{"compound": "Hf7ZrC8", "space_group": "C2/m", "system": "N substituting for C (site 3 of 5), 12.5% N", "method": "GGA-PBEsol", "density of states within about 0.4 eV of the Fermi level [states/eV per atom]": 0.154}
{"compound": "PbSnSeTe", "space_group": "R3m", "system": "(11-20) surface, 6.6 Å film", "method": "GGA-PBE", "remark": "doubtful: it includes the strain energy of another functional's geometry", "surface energy [J/m2]": 0.36}
{"compound": "CdZn3Te4", "space_group": "P3m1, #156", "system": "V_Zn^{×} (site 2 of 3), 32-atom supercell", "method": "GGA-PBE", "net spin moment of the cell [μB]": 0.000, "largest spin moment on one atom [μB]": 0.000}
{"compound": "InAlPAs", "space_group": "R3m, #160", "system": "V_Al^{×}, 28-atom supercell", "method": "GGA-PBE", "mean outward shift of the defect site's first shell of neighbours [Å]": -0.109, "largest shift of a host atom [Å]": 0.609}
{"compound": "O1-NiO2", "space_group": "P-3m1", "method": "PBE+D3(BJ)", "volume [Å³/atom]": 10.1}
{"compound": "Nb4VSe8", "space_group": "P63/mmc, #194", "system": "P_Se (3-fold site), substituted fraction x = 1/16", "method": "GGA-PBEsol", "density of states within about 0.4 eV of the Fermi level [states/eV per atom]": 0.438, "spin polarisation near the Fermi level [%]": 26.82, "net spin moment of the cell [μB]": 3.302, "largest spin moment on one atom [μB]": 1.519}
{"compound": "MgCdZnO3", "space_group": "Imm2, #44", "method": "HSE06@PBE", "calculated smallest direct gap [eV]": 2.307}
{"compound": "Ga3AlN3P", "space_group": "Cm, #8", "system": "Zn_Ga (site 3 of 3), Zn doping level: 5.56%", "method": "GGA-PBEsol", "remark": "doubtful", "net spin moment of the cell [μB]": 0.333, "largest spin moment on one atom [μB]": 0.050}